Calculated properties

Crystal	Symmetry	Case	Theory	Remark	Result
ordered AgCl$_{0.5}$I$_{0.5}$	P3m1	+0.5% strain applied along the [11$\bar{2}$0] axis	PBEsol	-	cell volume per atom 29 A^3/atom
Ni2CuSn	Amm2	-	SCAN	doubtful: it includes the strain energy of another functional's geometry	formation energy from the elements -0.1 eV/atom